Simulation summary

Task: estimate the RPBE on rescaled r2SCAN geometries result for cleavage fracture on a (100) plane decorated with Al_Ti substitutional defects in TiN (Fm-3m) (Al sheet, 2.79 per nm² or 1 per 4 primitive cells of the plane, charge-balanced cell, separation between atomic planes 2.12 Å apart, outermost atoms Ti and N on either side) (remark: not checked against measurements).
Answer: change in the work of rigid separation from the pure host value, per aluminum atom -0.04 eV, maximum traction under rigid separation (estimated at the r2SCAN peak-traction opening) 26.8 GPa and relative shift of the maximum traction from the pure-crystal value, estimated at the opening of maximum traction in r2SCAN -0.5 %